DFT results

CdAlAsS (R3m, No. 160) by DFT-LDA => bulk modulus 72 GPa
WCo2Cu (I4/mmm, No. 139), constrained to the WRh2Cu lattice by PBEsol+SOC => net magnetic moment μ 0.00 Bohr magnetons per atom